First-principles data

crystal & space group & system & functional & remark & result \\
\hline
In₂Rh₄LaCa & P-6m2 & neutral point defect V_Ca, 32-atom supercell & r²SCAN & - & electronic density of states near the Fermi level (within about 0.4 eV) 0.723 states/eV per atom \\
Ru₂V₅ & C2/m & (100)-oriented surface, 13.9 Å thick film & HSE06 & - & electronic density of states near the Fermi level (within about 0.2 eV) 0.587 states/eV per atom \\
germanium monophosphide & R3m & sheet, 2L & PBEsol & doubtful & ionization potential (IP) 5.2 eV \\
Zn₄AuPt₃ & P4/mmm & - & r2SCAN+SOC & - & electronic density of states near the Fermi level (within about 0.2 eV) 0.239 states/eV per atom \\